PET-MAD-S 1.6+D3(BJ) (machine-learned potential) gives C5Si4Ti (R3m, rhombohedral) (under biaxial strain of +1% in the (0001) plane) a cell volume per atom of 10.9 Å³/atom.